First-principles data

Compound	Space group	Method	Magnetization M [μB/atom]
orthorhombic B1 C1 K1 N1	Ima2, orthorhombic	r2SCAN+rVV10	0.00
rhombohedral Li2 N2 O1 Ti2	R-3m, rhombohedral	r2SCAN	0.00
Na2Ta3O6	P6322	r2SCAN+rVV10	0.00
monoclinic As8 Ge7 Se8 Si1	C2/c, monoclinic	r2SCAN+rVV10	0.00
tetragonal Br2 Cd2 Se1	I-4m2, tetragonal	HSE06+D3	0.00
monoclinic Hf1 S3	P2_1/m, monoclinic	r2SCAN+rVV10	0.00
orthorhombic Cu3 Se1 Te2	Pmmn, orthorhombic	r2SCAN+rVV10	0.00
tetragonal Be1 N1 Na1	P4/nmm, tetragonal	r2SCAN+rVV10	0.00
Ba2BiI	R-3m	r2SCAN+rVV10	0.00
cubic As1 Mg1 Pd1	F-43m, cubic	PBEsol	0.00
cubic Re1 Sb1 W1	F-43m, cubic	r2SCAN	0.00
monoclinic Ag1 Br5 La2 Se1	Pm, monoclinic	r2SCAN	0.00
trigonal Na2 O6 Ti1 W1	P31c, trigonal	HSE06	0.00
Cu3Au-type TiZn3	-	r2SCAN	0.00
hexagonal Al3 Ca1 Cu2	P6/mmm, hexagonal	r2SCAN+rVV10	0.00
tetragonal I2 K4 O1	I4/mmm, tetragonal	r2SCAN+rVV10	0.00
orthorhombic Cl3 Sc1	Immm, orthorhombic	r2SCAN	0.00
tetragonal Ag1 Ba1 Cu1 S2	I-4m2, tetragonal	r2SCAN	0.00
rhombohedral Cl1 La2 N1	R-3m, rhombohedral	r2SCAN+rVV10	0.00
NaCaPdH4	I4mm	r2SCAN	0.00
ZrMoTc2	Fm-3m	PBEsol	0.00
CdZrF6	Fm-3m	r2SCAN	0.00
orthorhombic C2 Cr2 V1	Cmcm, orthorhombic	r2SCAN	0.00
wurtzite LiF	P6_3mc, hexagonal	r2SCAN+rVV10	0.00
tetragonal Cs1 Cu1 F4	I4/mcm, tetragonal	r2SCAN	0.00
CaC2O2N2	R32	HSE06	0.00
SrPbHf2O6	Imm2	HSE06	0.00
Mg2TiSiO6	R-3	r2SCAN	0.00
trigonal B3 Pt4 Tc5	P3m1, trigonal	r2SCAN	0.00
hexagonal LiZnSb	-	r2SCAN+rVV10	0.00
hexagonal Hf2 Sb1 Te1	P-6m2, hexagonal	rev-vdW-DF2	0.00
triclinic B1 Ga1 O4 Sn1	P1, triclinic	r2SCAN+rVV10	0.00